We ran phonons at Γ and the response to a field (r2SCAN) on BaTa8O14 (barium tantalum oxide) (space group Pbam, no. 55) and found that its static permittivity, as AMSET was given it is 24.5 and its polar phonon's effective energy is 56 meV.

When monoclinic Cu2GeS3 (space group Cc) is calculated with phonons at Γ and the response to a field (r2SCAN), the static permittivity, as AMSET was given it is 13.9 and the polar phonon's effective energy is 36 meV.

When Cd3Te2Se (space group Cc, no. 9) (temperature: 600, bands: hse06, carriers: holes, doping: 19) is calculated with phonons at Γ and the response to a field (r2SCAN+rVV10), the static permittivity, as AMSET was given it is 10.4 and the polar phonon's effective energy is 22 meV.

We ran phonons at Γ and the response to a field (r2SCAN+rVV10) on SnSi2Te6 (space group C2/c, no. 15) and found that its static permittivity, as AMSET was given it is 12.7 and its polar phonon's effective energy is 13 meV.

We ran phonons at Γ and the response to a field (r2SCAN+rVV10) on Bi3Se4Br (space group C2/m) and found that its static permittivity, as AMSET was given it is 43.4 and its polar phonon's effective energy is 16 meV.

When ZnPtO3 (zinc platinum oxide) (space group R-3, no. 148) is calculated with phonons at Γ and the response to a field (r2SCAN+rVV10), the static permittivity, as AMSET was given it is 12.5 and the polar phonon's effective energy is 45 meV.

We ran phonons at Γ and the response to a field (r2SCAN+rVV10) on Cu2CdSiSe4 (space group Pmn2_1, no. 31) and found that its static permittivity, as AMSET was given it is 10.5 and its polar phonon's effective energy is 22 meV.

We ran phonons at Γ and the response to a field (r2SCAN+rVV10) on ordered LiIn0.5Al0.5Te2 (space group I-4, no. 82) and found that its static permittivity, as AMSET was given it is 8.4 and its polar phonon's effective energy is 26 meV.

We ran phonons at Γ and the response to a field (r2SCAN) on half-Heusler ThNiSn and found that its static permittivity, as AMSET was given it is 30.5 and its polar phonon's effective energy is 20 meV.

When Mg5CdO6 (magnesium cadmium oxide) (space group C2/m, no. 12) is calculated with phonons at Γ and the response to a field (r2SCAN), the static permittivity, as AMSET was given it is 12.6 and the polar phonon's effective energy is 77 meV.

When CuCd2GaTe4 (copper cadmium gallium telluride) (space group I-4, no. 82) (temperature: 300, bands: hse06, carriers: holes, doping: 19) is calculated with phonons at Γ and the response to a field (r2SCAN+rVV10), the static permittivity, as AMSET was given it is 12.0 and the polar phonon's effective energy is 20 meV.

When YCu2ScTe4 (space group P2/m) is calculated with phonons at Γ and the response to a field (r2SCAN+rVV10), the static permittivity, as AMSET was given it is 19.0 and the polar phonon's effective energy is 22 meV.

When CaCu2O4 (space group I41/a) is calculated with phonons at Γ and the response to a field (r2SCAN), the static permittivity, as AMSET was given it is 11.6 and the polar phonon's effective energy is 47 meV.

When Sc3InS6 (space group C2/c) (temperature: 600, bands: hse06, carriers: holes, doping: 19) is calculated with phonons at Γ and the response to a field (r2SCAN+rVV10), the static permittivity, as AMSET was given it is 19.7 and the polar phonon's effective energy is 41 meV.

We ran phonons at Γ and the response to a field (r2SCAN+rVV10) on ordered CdTe0.25Se0.25S0.5 (space group I-42m, no. 121) and found that its static permittivity, as AMSET was given it is 9.8 and its polar phonon's effective energy is 29 meV.

We ran phonons at Γ and the response to a field (r2SCAN) on ordered Mg0.25Cd0.25Zn0.5Te (space group I-42m, no. 121) and found that its static permittivity, as AMSET was given it is 9.8 and its polar phonon's effective energy is 24 meV.